Calculated properties

## fcc Ir bicrystal boundary of asymmetric tilt type, 8.9° about [111], plane pair (0 1 -1)/(1 5 -6)
r2SCAN results
area-normalised excess volume: 0.25 Å
shortest Ir–Ir interatomic distance: 2.38 Å

## fcc Rh bicrystal boundary of asymmetric tilt type, 33.3° about [111], plane pair (-1 7 -6)/(-2 3 -1)
r2SCAN results
area-normalised excess volume: 0.32 Å
shortest Rh–Rh interatomic distance: 2.42 Å